First-principles data

formula  symmetry  functional  remark  Debye temperature from elastic constants [K]
Pt<sub>4</sub>NiAl<sub>4</sub>Co  Amm2, No. 38  EAM (force field)  doubtful: it relaxed to a cell whose proportions differ from the given one's by over 8%  305.8
Zr<sub>3</sub>Co<sub>3</sub>ZnHg<sub>2</sub>  Amm2, No. 38  r2SCAN  doubtful  296.4
Cs<sub>2</sub>TaF<sub>2</sub>Br<sub>4</sub>  C2/m, No. 12  PBEsol  -  109.2
SrMg<sub>5</sub>P<sub>4</sub>  P-3m1, No. 164  PBEsol  -  432.7
TiAlCu<sub>3</sub>  R3m, No. 160  MACE-MPA-0 (machine-learned potential)  -  293.9
Ta<sub>3</sub>MoN<sub>4</sub>  P2/m, No. 10  PBEsol  -  595.1
Ni<sub>4</sub>Au<sub>2</sub>Cu<sub>3</sub>  C2/m, No. 12  MACE-MPA-0 (machine-learned potential)  -  304.8
Cs<sub>2</sub>RbAg<sub>3</sub>As<sub>2</sub>  R-3m, No. 166  PET-MAD-S 1.6+D3(BJ) (machine-learned potential)  -  107.5
Sc<sub>2</sub>InGa<sub>2</sub>N<sub>5</sub>  C2/m, No. 12  PBEsol  -  647.7
Y<sub>7</sub>Ni<sub>2</sub>Se<sub>2</sub>  Imm2, No. 44  PET-OMat-S (machine-learned potential)  -  272.4
NbRh<sub>2</sub>Zn  I4/mmm, No. 139  PBEsol  -  385.1
Ta2TiVFe2  C2/m  HSE06  -  402.7
PbSi2Ge3  C2221  PBEsol  -  314.7
NbPt<sub>2</sub>Pd<sub>6</sub>  C2/m, No. 12  PBEsol  -  336.0
Sc<sub>2</sub>NiAl  P4/mmm, No. 123  PBEsol  -  410.6
VNi<sub>2</sub>Ga  I4/mmm, No. 139  PBEsol  -  342.5
Fe<sub>2</sub>Pt<sub>5</sub>Ni<sub>3</sub>  C2/m, No. 12  EAM (force field)  -  260.5
FeP  C2/m, No. 12  r2SCAN  -  576.1
AlNb<sub>2</sub>W<sub>5</sub>  Pm, No. 6  MACE-MPA-0 (machine-learned potential)  -  332.8
Ca<sub>3</sub>MgF<sub>8</sub>  Immm, No. 71  PBEsol  -  406.3
Hf4SiC2  Cmcm  r2SCAN  -  416.9
MgGaAlSe<sub>2</sub>S<sub>2</sub>  C2, No. 5  PBEsol  -  281.5
BaAlGa<sub>3</sub>O<sub>7</sub>  P6<sub>3</sub>, No. 173  r2SCAN  -  540.2
Si2GeO6  C2  MACE-MPA-0 (machine-learned potential)  -  485.1
Ba3Ag5  Cmcm  PBEsol  -  167.0
Ti<sub>4</sub>Ta<sub>2</sub>MoWAl<sub>16</sub>  Pm, No. 6  PET-OMAD-S (machine-learned potential)  -  467.2
Y<sub>8</sub>IrZn<sub>2</sub>  C2/m, No. 12  PBEsol  -  211.9
BaCuSnSb  Cmcm  PBEsol  -  211.6
Sr<sub>4</sub>PbSe<sub>5</sub>  I4/m, No. 87  PBEsol  -  244.5
La<sub>2</sub>YNi  P4mm, No. 99  PBEsol  -  181.8